Calculated properties

rSCAN predicts that silver sodium fluoride (AgNaF2) (R-3m) has an effective mass of electrons of 0.57 m_e.

PBE gives ordered Mg0.25Cd0.25Zn0.5S (Pm) (+3% equibiaxial strain in (001), other strain components zero) an effective mass of electrons of 0.17 m_e.

GFN1-xTB (tight binding) gives sodium silver bromide (NaAg4Br5) (C2/m) an effective mass of electrons of 0.52 m_e.

PBE+D3(BJ) predicts that ordered Cd0.5Zn0.5Se (P3m1) (uniaxial strain ∥ [0001]: +0.5%) has an effective mass of electrons of 0.07 m_e.